r2SCAN run on w-AlN, carbon on the nitrogen site paired with titanium on the aluminum site (remark: C_N–Ti_Al(+4) may not be converged) finished: binding energy Eb (energy released on pairing) for (C(N)–Ti(Al))⁴⁺ formed from C(N)³⁺ + Ti(Al)⁺ = -0.86 eV
HSE06 run on quartz (SiO2) [P3221, no. 154], germanium on the silicon site paired with phosphorus on the silicon site finished: binding energy Eb (energy released on pairing) for Fermi level at the valence band maximum = 0.08 eV, binding energy Eb (energy released on pairing) for Fermi level in the middle of the gap = 0.08 eV, binding energy Eb (energy released on pairing) for neutral defects = 0.81 eV